First-principles data

compound; case; method; remark; result
a-InGaZnO4 (cooling rate 270 K/ps); O atom (neighbours Ga at 1.78 Å (which has 4 O), Ga at 1.95 Å (5 O), Ga at 1.96 Å (5 O)), quenched sample no. 7, free of defects, convolved with a 1 eV broadening function, energies calibrated on the observed peak of ZnO; r2SCAN with a full core hole; "not checked against measurements; a learned potential made the glass"; "X-ray absorption cross-section σ at O K-edge peak 1 of 4 1.14 Mb; O K-edge absorption cross section at the 2nd of 4 peaks 0.82 Mb; O K-edge NEXAFS cross section at the 3rd of 4 maxima 0.69 Mb; σ_peak (O K-edge, peak 4 of 4) 0.38 Mb"
indium zinc oxide (amorphous, 1 In per 5 Zn); O atom (neighbours Zn at 1.84 Å (which has 4 O), Zn at 1.98 Å (4 O), Zn at 2.05 Å (5 O), In at 2.16 Å (6 O)), quenched sample no. 3, free of defects, convolved with a 1 eV broadening function, energies calibrated on the observed peak of ZnO; r2SCAN with half a core hole; "not checked against measurements; a learned potential made the glass"; "X-ray absorption cross-section σ at O K-edge peak 1 of 3 0.81 Mb; O K-edge absorption cross section at the 2nd of 3 peaks 0.91 Mb; O K-edge NEXAFS cross section at the 3rd of 3 maxima 1.07 Mb"
amorphous phase of In-Ga-Zn-O with 2:1:3 cation stoichiometry; "O atom (neighbours Zn at 1.87 Å (which has 3 O), Zn at 1.98 Å (4 O), Zn at 2.04 Å (4 O), Zn at 2.07 Å (5 O); 2.93 Å from the defect) at an O vacancy (charge +2; the missing O was bonded to 2 Ga and 1 Zn; nearest metals Ga at 1.4 Å, Zn at 2.2 Å, Ga at 2.5 Å, Zn at 2.7 Å and Zn at 2.8 Å), spectral broadening 1 eV, measured ZnO peak used as the energy calibration standard"; LAK with a full core hole on r2SCAN geometries; "not checked against measurements; a learned potential made the glass; includes a lasting rearrangement of the glass"; "X-ray absorption cross-section σ at O K-edge peak 1 of 3 0.95 Mb; O K-edge absorption cross section at the 2nd of 3 peaks 1.06 Mb; O K-edge NEXAFS cross section at the 3rd of 3 maxima 0.48 Mb"
amorphous phase of In-Ga-Zn-O with 3:2:1 cation stoichiometry; O atom (neighbours Ga at 1.83 Å (which has 4 O), Zn at 2.12 Å (5 O), In at 2.19 Å (5 O), Zn at 2.21 Å (5 O)), quenched sample no. 8, free of defects, convolved with a 1 eV broadening function, energies calibrated on the observed peak of ZnO; r2SCAN with a full core hole; "not checked against measurements; a learned potential made the glass"; "X-ray absorption cross-section σ at O K-edge peak 1 of 2 1.28 Mb; O K-edge absorption cross section at the 2nd of 2 peaks 0.44 Mb"